crystal; symmetry; method; remark; energy relative to the composition-weighted average of TeS2 and MoS2 in their R-3m forms [meV per atom]
MoTe3S8; R-3m, No. 166; rVV10; doubtful: the cell and its end members may not have kept one structure; 35.84